First-principles data

| Crystal | System | Functional | Remark | Distance from Mo to its nearest atom [Å] |
|---|---|---|---|---|
| excess Mo atom in non-crystalline Al₃O₃N | charge 0, mean over cells' lowest sites | r2SCAN | this method missed its lab check; a learned potential made the glass | 2.17 |